Relaxed structures from a DFT study of these cases:
- (ethylcyclopentadienyl)(pyrrolyl)ruthenium adsorbed on bare TiN(100)
- the reaction Ru(EtCp)(NC4H4) → C11H12NRu* + H* (by C-H scission, with the H going to the surface's N; Ru(EtCp)(NC4H4) = (ethylcyclopentadienyl)(pyrrolyl)ruthenium) on bare TiN(100)
- the reaction Ru(EtCp)(NC4H4) → Ru(EtCp)* + NC4H4* (Ru(EtCp)(NC4H4) = (ethylcyclopentadienyl)(pyrrolyl)ruthenium) on bare TiN(100)
- the reaction Ru(EtCp)(NC4H4) → C11H12NRu* + H* (by C-H scission, on the surface's metal atoms; Ru(EtCp)(NC4H4) = (ethylcyclopentadienyl)(pyrrolyl)ruthenium) on bare TiN(100)
- the reaction Ru(EtCp)(NC4H4) → Ru(NC4H4)* + EtCp* (Ru(EtCp)(NC4H4) = (ethylcyclopentadienyl)(pyrrolyl)ruthenium) on bare TiN(100)

They can include metastable forms and reference structures, such as a clean host or a free molecule. Learned potentials proposed many of the starting structures, and made any amorphous part.

A slab (C11H13N53RuTi52), relaxed in r2SCAN+rVV10 with the first 52 atoms held:
130
Lattice="10.77 0 0 0 10.77 0 0 0 27.5" pbc="T T F"
N 0 0 6
Ti 2.071 0.414 6
N 4.142 0.828 6
Ti 6.214 1.243 6
N 8.285 1.657 6
Ti 10.356 2.071 6
N 1.657 2.485 6
Ti 3.728 2.9 6
N 5.799 3.314 6
Ti 7.87 3.728 6
N 9.942 4.142 6
Ti 1.243 4.557 6
N 3.314 4.971 6
Ti 5.385 5.385 6
N 7.456 5.799 6
Ti 9.527 6.214 6
N 0.828 6.628 6
Ti 2.9 7.042 6
N 4.971 7.456 6
Ti 7.042 7.87 6
N 9.113 8.285 6
Ti 0.414 8.699 6
N 2.485 9.113 6
Ti 4.557 9.527 6
N 6.628 9.942 6
Ti 8.699 10.356 6
Ti 0 0 8.112
N 2.071 0.414 8.112
Ti 4.142 0.828 8.112
N 6.214 1.243 8.112
Ti 8.285 1.657 8.112
N 10.356 2.071 8.112
Ti 1.657 2.485 8.112
N 3.728 2.9 8.112
Ti 5.799 3.314 8.112
N 7.87 3.728 8.112
Ti 9.942 4.142 8.112
N 1.243 4.557 8.112
Ti 3.314 4.971 8.112
N 5.385 5.385 8.112
Ti 7.456 5.799 8.112
N 9.527 6.214 8.112
Ti 0.828 6.628 8.112
N 2.9 7.042 8.112
Ti 4.971 7.456 8.112
N 7.042 7.87 8.112
Ti 9.113 8.285 8.112
N 0.414 8.699 8.112
Ti 2.485 9.113 8.112
N 4.557 9.527 8.112
Ti 6.628 9.942 8.112
N 8.699 10.356 8.112
N 0.004 0.007 10.243
Ti 2.102 0.425 10.225
N 4.14 0.83 10.243
Ti 6.173 1.25 10.237
N 8.275 1.658 10.245
Ti 10.365 2.081 10.232
Ti 3.724 2.896 10.24
Ti 7.855 3.722 10.224
Ti 5.355 5.357 10.205
N 7.454 5.798 10.232
Ti 9.549 6.204 10.219
Ti 2.894 7.023 10.223
N 4.97 7.458 10.233
Ti 7.046 7.876 10.218
N 9.116 8.286 10.233
Ti 0.418 8.705 10.219
N 2.488 9.112 10.246
Ti 4.55 9.557 10.214
N 6.625 9.948 10.237
Ti 8.69 10.363 10.22
N 1.657 2.486 10.285
N 5.792 3.312 10.262
N 9.945 4.139 10.266
Ti 1.278 4.555 10.266
N 3.314 4.97 10.283
N 0.833 6.628 10.271
Ti 10.761 -0.001 12.231
Ti 8.277 1.652 12.236
Ti 7.46 5.816 12.207
Ti 4.985 7.454 12.21
Ti 9.106 8.291 12.222
Ti 2.489 9.126 12.242
Ti 6.626 9.941 12.234
N 3.733 2.873 12.283
Ti 5.786 3.317 12.334
Ti 9.896 4.121 12.301
N 1.243 4.559 12.278
N 5.415 5.423 12.26
N 9.509 6.231 12.326
Ti 0.835 6.663 12.319
N 2.922 7.054 12.347
N 4.564 9.499 12.308
N 2.057 0.409 12.383
N 6.217 1.238 12.382
N 10.336 2.049 12.362
Ti 1.668 2.46 12.352
N 7.868 3.736 12.394
N 7.044 7.872 12.387
N 0.412 8.696 12.397
N 8.694 10.358 12.386
Ti 4.153 0.79 12.479
Ti 3.304 5.002 12.591
H 4.179 0.376 14.17
Ru 1.075 4.633 14.289
N 4.055 4.684 14.435
C 2.963 3.932 14.734
H 8.815 4.769 14.69
C 5.204 3.953 14.767
H 2.561 7.65 14.819
H 6.16 4.453 14.878
H 10.222 7.066 14.948
C 9.779 4.878 15.168
C 10.517 6.098 15.328
C 3.391 2.754 15.387
C 4.787 2.785 15.422
H 1.245 8.573 15.567
H 2.759 1.947 15.727
H 5.436 2.032 15.843
C 2.156 8.005 15.771
C 10.449 3.858 15.911
H 10.14 2.828 16
C 0.882 5.839 16.159
H 2.878 8.689 16.22
C 0.822 4.449 16.501
C 1.887 6.815 16.685
H 2.821 6.276 16.867
H 1.562 3.933 17.093
H 1.543 7.176 17.662

A slab (C11H13N53RuTi52), relaxed in r2SCAN+rVV10 with the first 52 atoms held:
130
Lattice="10.77 0 0 0 10.77 0 0 0 27.5" pbc="T T F"
N 0 0 6
Ti 2.071 0.414 6
N 4.142 0.828 6
Ti 6.213 1.243 6
N 8.285 1.657 6
Ti 10.356 2.071 6
N 1.657 2.485 6
Ti 3.728 2.9 6
N 5.799 3.314 6
Ti 7.87 3.728 6
N 9.941 4.142 6
Ti 1.243 4.557 6
N 3.314 4.971 6
Ti 5.385 5.385 6
N 7.456 5.799 6
Ti 9.527 6.213 6
N 0.828 6.628 6
Ti 2.9 7.042 6
N 4.971 7.456 6
Ti 7.042 7.87 6
N 9.113 8.285 6
Ti 0.414 8.699 6
N 2.485 9.113 6
Ti 4.557 9.527 6
N 6.628 9.941 6
Ti 8.699 10.356 6
Ti 0 0 8.112
N 2.071 0.414 8.112
Ti 4.142 0.828 8.112
N 6.213 1.243 8.112
Ti 8.285 1.657 8.112
N 10.356 2.071 8.112
Ti 1.657 2.485 8.112
N 3.728 2.9 8.112
Ti 5.799 3.314 8.112
N 7.87 3.728 8.112
Ti 9.941 4.142 8.112
N 1.243 4.557 8.112
Ti 3.314 4.971 8.112
N 5.385 5.385 8.112
Ti 7.456 5.799 8.112
N 9.527 6.213 8.112
Ti 0.828 6.628 8.112
N 2.9 7.042 8.112
Ti 4.971 7.456 8.112
N 7.042 7.87 8.112
Ti 9.113 8.285 8.112
N 0.414 8.699 8.112
Ti 2.485 9.113 8.112
N 4.557 9.527 8.112
Ti 6.628 9.941 8.112
N 8.699 10.356 8.112
N -0.001 0 10.239
Ti 2.069 0.414 10.228
N 4.141 0.83 10.242
Ti 6.217 1.254 10.239
Ti 10.344 2.083 10.225
N 1.655 2.484 10.242
Ti 3.728 2.9 10.232
Ti 7.881 3.73 10.239
Ti 1.231 4.554 10.201
N 3.313 4.971 10.24
Ti 5.397 5.377 10.232
Ti 9.523 6.199 10.228
N 0.827 6.625 10.243
Ti 2.897 7.042 10.231
N 4.971 7.454 10.241
Ti 7.04 7.873 10.215
N 9.115 8.283 10.237
Ti 0.418 8.693 10.226
N 2.485 9.112 10.24
Ti 4.552 9.527 10.227
N 6.625 9.945 10.241
Ti 8.699 10.358 10.215
N 8.283 1.657 10.271
N 5.802 3.314 10.258
N 9.942 4.143 10.26
N 7.457 5.799 10.27
Ti 4.133 0.822 12.236
Ti 3.307 4.978 12.23
Ti 4.967 7.455 12.237
Ti 9.115 8.299 12.226
Ti 2.481 9.106 12.24
Ti 6.622 9.94 12.234
Ti 0.01 10.76 12.229
Ti 8.299 1.628 12.317
N 10.366 2.049 12.32
Ti 1.656 2.497 12.25
Ti 5.76 3.312 12.289
N 7.87 3.729 12.269
N 1.244 4.558 12.298
Ti 7.465 5.833 12.314
N 9.526 6.238 12.321
Ti 0.826 6.616 12.254
N 2.066 0.408 12.394
N 6.203 1.231 12.376
N 3.723 2.902 12.401
Ti 9.952 4.14 12.383
N 5.375 5.392 12.363
N 2.901 7.039 12.396
N 7.041 7.87 12.402
N 0.411 8.696 12.396
N 4.553 9.528 12.394
N 8.697 10.36 12.403
Ru 7.982 3.734 14.316
H 4.98 3.217 14.629
N 10.078 4.178 14.577
H 0.055 2.192 14.836
H 5.152 6.004 14.8
H 9.984 6.298 14.839
C 0.257 3.242 14.973
C 10.583 5.411 14.972
C 5.953 3.339 15.099
H 6.705 1.226 15.247
C 6.827 2.267 15.504
C 1.335 3.868 15.558
C 1.051 5.26 15.558
C 6.42 4.564 15.705
C 5.688 5.866 15.745
H 6.406 6.687 15.831
H 2.212 3.378 15.958
H 1.667 6.052 15.957
C 7.85 2.827 16.309
C 7.601 4.24 16.423
H 8.676 2.294 16.755
H 3.959 5.111 16.824
C 4.693 5.914 16.909
H 4.156 6.865 16.921
H 8.213 4.944 16.968
H 5.205 5.799 17.866
